Simulation summary

Formula  Space group  System  Method  Mean density of states in a window of roughly ±0.4 eV centred on E_F [states/eV per atom]
monoclinic Si7C  Pm  arsenic atom occupying a silicon lattice site (site 2 of 7), 1 out of 28  OFR2  0.140